First-principles data

| Crystal | Symmetry | System | Functional | Remark | Result |
|---|---|---|---|---|---|
| CaNi₃Si₂ | P6/mmm, #191 | biaxial ε_∥ = +2%, (101̄0) plane | GGA-PBEsol | - | volume 14 Å³ per atom |
| Hf3Ga2 | P4/mbm | +2% biaxial strain in the (001) plane | mBEEF | - | theoretical band gap 0.0 eV |
| In₂Al₄As₃P₃ | P3m1, #156 | biaxial ε_∥ = +0.75%, (0001) plane | HSE | - | theoretical band gap 1.6 eV |
| ordered Ga₀.₅Al₀.₅As | P3m1, #156 | - | QSGW | - | theoretical smallest direct gap 2.104 eV |
| Mg₃PdGa₂Al₃ | P6̄2m, #189 | - | r²SCAN | - | bulk modulus 77 GPa |
| LiYbSi | P6̄m2, #187 | - | r²SCAN | - | density 5.633 g/cm³; mean distance to the nearest neighbour 2.765 Å; lattice constant a 4.581 Å; lattice constant c 10.13 Å; mean distance from the Si site to its 3 nearest neighbours 2.662 Å |
| SrS₃ | P4̄2₁m, #113 | - | B1WC | - | theoretical smallest direct gap 2.563 eV |
| Cu₂PtNiAl₄ | Imma, #74 | - | MACE-MPA-0 (machine-learned potential) | - | volume 13 Å³ per atom |
| L12-ordered Au₃Cu | - | biaxial ε_∥ = -1%, (111) plane | r²SCAN | doubtful | density of states within about 0.2 eV of the Fermi level 0.302 states/eV per atom; mean Fermi velocity 9.141 10⁵ m/s; energy relative to the unstrained cell 1.484 meV/atom |
| Li₄Zn₃ | R3̄m, #166 | R3̄m before relaxation | GGA-PBEsol | - | density of states within about 0.2 eV of the Fermi level 0.295 states/eV per atom; energy relative to the I4/mmm structure -32.30 meV/atom |
| Ca2Al2S2Se3 | P-3m1 | - | HSE06+D3(BJ) | - | theoretical smallest direct gap 2.153 eV; hole mass (harmonic mean over directions) 0.637 m_e |
| Ag₂HfSO₆ | Fm3̄m, #225 | - | PET-OMat-S (machine-learned potential) | - | volume 11 Å³ per atom |